When SrBa₃Ge₂O₆ (P3̄m1, #164) is calculated with EV93 (remark: doubtful), the electron band mass is 0.83 m₀.
When Ti2FeIr2CuGa2 (I222) is calculated with r2SCAN meta-GGA (remark: doubtful: it includes the strain energy of another functional's geometry), the E_form is -0.57 eV atom⁻¹.
When Co₃GeTe₄ (I4̄2m, #121) (FM) is calculated with DFT (PBEsol), the density of states within about 0.4 eV of the Fermi energy is 1.006 states/eV per atom, the spin polarization near E_F is -4.09 % and the largest on-site spin moment is 0.959 μB.
We ran r2SCAN meta-GGA on HfTa3C3Si (R3m) and found that its volume is 12.9 Å3/atom.
We ran r2SCAN meta-GGA on Mn₃CrMo₄ (P4/mmm, #123) (using the V₄CrMn₃ cell parameters) and found that its density of states within about 0.2 eV of the Fermi energy is 0.918 states/eV per atom.
When NiCoTa₄ (Cmme, #67) is calculated with r2SCAN meta-GGA, the volume is 15.4 Å3/atom.
We ran r2SCAN50 on K₂SiAsP (Ima2, #46) (-2.4% axial strain in the [001] direction) and found that its calculated band gap is 4.06 eV.
When CaIrO3-type Fe₂O₃ ((010) biaxial strain, ε = -2.4%) is calculated with DFT (PBEsol) (remark: doubtful), the strain energy E_s is 11.59 meV atom⁻¹ and the mean in-plane stress (negative in compression) is -9.131 GPa.
We ran rVV10 on Co₂Ag₂In₃Sb₃ (P3m1, #156) and found that its density of states within about 0.2 eV of the Fermi energy is 0.550 states/eV per atom.
We ran DFT (PBEsol) on Al₃Ru₂ (I4/mmm, #139) (-1.5% axial strain in the [100] direction) and found that its strain energy E_s is 2.726 meV atom⁻¹ and its tension-positive uniaxial stress is -4.357 GPa.
When zinc-blende ZnSe (sheared by +3.6% between the [110] and [001] axes) is calculated with DFT-LDA, the calculated direct gap E_g,dir is 1.124 eV. In the lab, unstrained ZnSe (F-43m) shows a band gap of 2.58 eV (298 K).
When NiNbSi₃ (Cmmm, #65) (+1.6% axial strain in the [001] direction) is calculated with DFT (PBEsol), the density of states within about 0.2 eV of the Fermi energy is 0.489 states/eV per atom, the strain energy E_s is 2.164 meV atom⁻¹ and the tension-positive uniaxial stress is 3.083 GPa.